Calculated properties

r2SCAN+U+rVV10 run on TlFeCl3 (space group C2/c) finished: net magnetic moment = 0.00 μB per atom
r²SCAN run on ZrIrSn intermetallic (space group No. 189) finished: net magnetic moment = 0.00 μB per atom
r2SCAN0 run on magnesium hexafluorozirconate (MgZrF6) (space group No. 225) finished: net magnetic moment = 0.00 μB per atom
r²SCAN run on radium gadolinium bismuth oxide Ra2GdBiO6 (space group No. 225) (remark: the magnetic order is undecided) finished: net magnetic moment = 0.00 μB per atom
PBE run on PrZr3F15 (space group R3m) (remark: 4f moments left out) finished: net magnetic moment = 0.00 μB per atom
r²SCAN run on barium chromium arsenide BaCrAs (space group No. 129) finished: net magnetic moment = 0.00 μB per atom
r2SCAN+rVV10 run on Rb3Mo7S14F3 (space group No. 2) finished: net magnetic moment = 0.00 μB per atom
r²SCAN run on Ra2SrSi2O7 (space group No. 113) finished: net magnetic moment = 0.00 μB per atom
PBE run on tetragonal BaFe2As2 (space group I4/mmm) finished: net magnetic moment = 0.00 μB per atom
r2SCAN+rVV10 run on TiCl2F2 (space group No. 12) finished: net magnetic moment = 0.00 μB per atom
r2SCAN+U run on FeRuO4 (space group I41md) finished: net magnetic moment = 0.00 μB per atom
r2SCAN+rVV10 run on potassium chromium telluride K2CrTe2 (space group No. 12) finished: net magnetic moment = 0.80 μB per atom
r²SCAN run on rhombohedral barium bismuthate finished: net magnetic moment = 0.00 μB per atom
r2SCAN+rVV10 run on lithium barium tin selenide Li2BaSnSe4 (space group No. 121) finished: net magnetic moment = 0.00 μB per atom
r²SCAN run on CuPO4 (space group C2/c) finished: net magnetic moment = 0.00 μB per atom
r2SCAN+U run on vanadium(II) bromide (VBr2) (space group No. 58) finished: net magnetic moment = 1.00 μB per atom